With r2SCAN meta-GGA, we obtain for C11b Hf2Cu a density of 12.56 g/cc, a signed distance to the hull of all other phases (positive above) of -41 meV/atom, a cohesive energy of 5.69 eV per atom and a density of states at the Fermi energy of 0.47 per eV per atom.

Calculations on chalcopyrite LiGaTe2 with r2SCAN meta-GGA yield a density of 4.58 g/cc, a signed distance to the hull of all other phases (positive above) of -30 meV/atom and a cohesive energy of 2.98 eV per atom.

Calculations on Zn(NH3)CN2 (space group P21/c, #14) with r2SCAN+rVV10 yield a density of 2.50 g/cc, a signed distance to the hull of all other phases (positive above) of 10 meV/atom and a cohesive energy of 4.12 eV per atom.

Calculations on Ac3Ir (space group Pnma, #62) with r2SCAN meta-GGA yield a density of 9.98 g/cc, a signed distance to the hull of all other phases (positive above) of 19 meV/atom, a cohesive energy of 4.91 eV per atom and a density of states at the Fermi energy of 0.94 per eV per atom.